Calculated properties

Task: estimate the DFT-PBEsol result for LaYPtPd [F-43m].
Answer: cell volume per atom 22.2 Å³/atom

Task: estimate the Stillinger-Weber (force field) result for Cd3Zn3S4Te2 [P3m1].
Answer: G_Hill 35.69 GPa, Young's modulus (Voigt–Reuss–Hill average) 92.59 GPa, elastic stiffness constant C11 134.8 GPa, elastic stiffness constant C12 55.39 GPa, elastic stiffness constant C13 45.87 GPa and elastic stiffness constant C33 122.1 GPa

Q: What does rev-vdW-DF2 give for Hf2TaNbN4 [P3m1]?
A: The electronic density of states near the Fermi level (within about 0.2 eV) is 0.283 states/eV per atom.

Q: What does DFT-r2SCAN give for PtSi4C4Sn [P3m1]?
A: The lowest zone-centre optic mode frequency (negative when imaginary) is 52.92 1/cm.